Computed values

DFT (r2SCAN) gives a neutral Ru-on-Mg antisite in MgRuNiGa (space group Pmmm, no. 47) (supercell of 32 atoms) a DOS near E_F (about ±0.4 eV) of 0.424 states/eV per atom, a spin polarisation of the electronic states near the Fermi level of -2.95 %, a total spin moment per cell of 2.539 μ_B and a maximum spin magnetic moment on a single atom of 1.506 μ_B.